Computed values

| Formula | Case | Functional | Remark | Quadrupole coupling C_Q of ¹⁷O [MHz] |
|---|---|---|---|---|
| amorphous InGaZnO4 (cooled at 270 K/ps) | O atom (bonded to 4 Zn; 3.75 Å from the defect) at an O vacancy holding two H (charge 0; as two H on metals; the missing O was bonded to 1 In, 1 Ga and 2 Zn; nearest metals Ga at 1.9 Å, Zn at 2.1 Å, Zn at 3.1 Å, In at 3.3 Å and In at 3.4 Å) | LAK on r2SCAN geometries | such values missed their lab check; a learned potential made the glass; includes a lasting rearrangement of the glass | -2.00 |